{"compound": "MgHg₂SSe₂", "space_group": "#36", "system": "(100) surface, film 12.7 angstroms in thickness", "method": "HSE12", "CBM depth below vacuum [eV]": 4.35}
{"compound": "HfRhNi₂", "space_group": "#123", "system": "Mn-for-Rh substitution (Mn_Rh), substituted fraction x = 1/8", "method": "DFT-PBEsol", "DOS within ~0.4 eV of E_F [states/eV per atom]": 0.741, "electron spin polarization in an energy window around E_F [%]": -9.87, "largest local spin magnetic moment μ_spin [μ_B]": 3.220}